DFT results

crystal & space group & functional & result \\
\hline
Y4CoSc3W4O24 & Cc & the Bethe-Salpeter equation (on r2SCAN's bands) & binding energy of the lowest singlet exciton by the Bethe-Salpeter equation 1.816 eV; height of the lowest singlet exciton above the lowest triplet 647.3 meV \\
RbSn3Sb3 & Cmc2_1 & Boltzmann equation in r2SCAN & share of the lattice thermal conductivity that is tunnelling between modes at 300 K by the Boltzmann equation in r2SCAN 9.79 %; ratio of the best direction's lattice thermal conductivity to the worst's at 300 K by the Boltzmann equation in r2SCAN 6.56; lattice thermal conductivity in its worst direction at 300 K by the Boltzmann equation in r2SCAN 0.19 W/(m K); mean width of the phonons, as a share of their frequency, at 300 K by the Boltzmann equation in r2SCAN 2.84 %; mean lattice thermal conductivity at 300 K by the Boltzmann equation in r2SCAN 0.59 W/(m K) \\